Computed values

| Crystal | System | Functional | Remark | net Bader charge of the reacting O atom at the TS [e] | net Bader charge of the reacting H atom at the TS [e] | net Bader charge of the reacting Ru atom at the TS [e] | net Bader charge of the reacting C atom at the TS [e] |
|---|---|---|---|---|---|---|---|
| amorphous SiO2 with 4.1 OH per 100 Å² of surface | reaction O-H* + RuCpEt(CO)2 → O-RuEt(CO)2* + CpH (RuCpEt(CO)2 = dicarbonyl(cyclopentadienyl)(ethyl)ruthenium) at a full inhibitor layer of acetic acid (bound by AcOH + OH* → C2H3O2* + H2O; 3.4 per nm²), surface cell area 1.45 nm² | r²SCAN+rVV10 | one patch of a glass that a learned potential made; the slab has a lower form | -1.48 | 0.46 | 1.02 | -0.20 |